DFT results

Crystal & Theory & Remark & Electronic reaction energy [eV] & Reaction free energy with each gas at 1 bar (200 °C) [eV] & Reaction free energy with each gas at 1 bar (300 °C) [eV] & Reaction free energy with each gas at 1 bar (400 °C) [eV] \\
\hline
reaction MoO2Cl2(g) + 2/3 NH3(g) → Mo(s) + 1/3 N2(g) + O2(g) + 2 HCl(g) & r2SCAN+rVV10//rev-vdW-DF2 & this method missed its lab check, putting depositions too far uphill & 5.95 & 4.73 & 4.52 & 4.30 \\